Computed values

Calculations on AlGa2AsSe2S (Cm) with LDA+SOC yield a hole mass (harmonic mean over directions) of 0.586 m_e.
With AM05, we obtain for MgGeS2 (R-3m) a hole mass (harmonic mean over directions) of 0.633 m_e.
With r²SCAN, we obtain for PdRb2F3Br (Amm2) (remark: doubtful) a hole mass (harmonic mean over directions) of 2.391 m_e.
With r²SCAN, we obtain for InAl4AsSb4 (R3m) a hole mass (harmonic mean over directions) of 0.185 m_e.